Computed values

AlN (000-1)–Be interface by r²SCAN with HSE06 band edges (remark: this method failed its lab check) → Schottky barrier Φ_n 2.03 eV, Schottky barrier Φ_p 3.58 eV
Ta (100)/Cu3PSe4 (110) Schottky contact by r²SCAN+rVV10 with HSE06 band edges (remark: this method failed a lab check: a barrier's change between two metals on one substrate) → Schottky barrier Φ_n 0.58 eV, Schottky barrier Φ_p 0.49 eV
Pb(111) on BaO-ended BaTiO3(001) (cubic perovskite structure) by r²SCAN+rVV10 with HSE06 band edges → Schottky barrier Φ_n 2.04 eV
Ni3C (10-14)/InBr (010) Schottky contact by r²SCAN+rVV10 with HSE06 band edges (remark: this method failed a lab check: a barrier's change between two metals on one substrate) → Schottky barrier Φ_n 0.68 eV, Schottky barrier Φ_p 0.62 eV
Si (100)–Ni2Si interface, with interfacial As by r²SCAN with HSE06 band edges (remark: this method failed its lab check) → Schottky barrier Φ_n 0.52 eV, Schottky barrier Φ_p 0.60 eV
InGaP2 (110)–TaC interface by r²SCAN with HSE06 band edges (remark: this method failed a lab check: a barrier's change between two contacts on one III–V crystal; this method failed a lab check: a barrier's change between two nitrides or other such compounds on Si or Ge) → Schottky barrier Φ_n 0.52 eV, Schottky barrier Φ_p 1.22 eV
WB (001)/Cu3AsS4 (110) Schottky contact by r²SCAN+rVV10 with HSE06 band edges (remark: this method failed a lab check: a barrier's change between two metals on one substrate) → Schottky barrier Φ_n 0.45 eV, Schottky barrier Φ_p 0.52 eV
Ti3C2Cl2/WSe2 monolayer by r²SCAN+rVV10 with HSE06 band edges (remark: this method failed a lab check: a barrier's change between two contacts, against spectra) → Schottky barrier Φ_n 1.111 eV, Schottky barrier Φ_p 0.638 eV
Si (110)–MoSi2 interface, with interfacial In by r²SCAN with HSE06 band edges (remark: this method failed its lab check) → Schottky barrier Φ_n 0.51 eV, Schottky barrier Φ_p 0.60 eV
a-Hf0.8P0.2O2.1/Ge stack by r²SCAN with hybrid band edges (remark: a learned potential made the glass; this method failed its lab check) → band offset CBM(insulator) − CBM(semiconductor) 3.07 eV, band offset VBM(semiconductor) − VBM(insulator) 3.269 eV
6H-SiC (000-1)–Na interface by r²SCAN with HSE06 band edges (remark: this method failed its lab check) → Schottky barrier Φ_n 2.64 eV, Schottky barrier Φ_p 0.26 eV
BeTe (001)–Ta interface by r²SCAN with HSE06 band edges (remark: this method failed a lab check: a barrier's change between two contacts on one III–V crystal; this method failed a lab check: a barrier's change between two nitrides or other such compounds on Si or Ge) → Schottky barrier Φ_n 2.22 eV, Schottky barrier Φ_p 0.19 eV
a-Ti0.6Hf0.4O2/Ge stack by r²SCAN with hybrid band edges (remark: a learned potential made the glass; this method failed its lab check) → band offset CBM(insulator) − CBM(semiconductor) 1.535 eV, band offset VBM(semiconductor) − VBM(insulator) 2.761 eV
3C-SiC (100)–Ca5Au2 interface by r²SCAN with HSE06 band edges (remark: this method failed its lab check) → Schottky barrier Φ_n 0.55 eV, Schottky barrier Φ_p 1.67 eV
Mg (0001)/SrF2 (110) (fluorite structure) by r²SCAN+rVV10 with HSE06 band edges → Schottky barrier Φ_n 2.25 eV
ZrIr2 on SiGe(110) by r²SCAN with HSE06 band edges (remark: this method failed its lab check) → Schottky barrier Φ_n 0.56 eV, Schottky barrier Φ_p 0.47 eV